DFT results

1. LiAuSn (space group P63/mmc), Au-site Cd, 25% Cd doping: PBE mean distance between the dopant and its 11 nearest neighbours 3.153 angstrom, volumetric strain based on volume per atom 3.501 %